Simulation summary

zinc substituting for hafnium near the interface of amorphous HfO2 on amorphous In3GaZn2O8 (2.0 Å into the amorphous HfO2 from interface 1, at a site bonded to 8 O) was studied in HISS (remark: one site in one model; a metastable level in HSE06; involves a charge at which the stack's own anions bond to each other; not converged with the cell's size; the same calculation in HSE06 missed its lab check), where its (+2/+1) charge transition level above the VBM of amorphous In3GaZn2O8 equals 2.36 eV.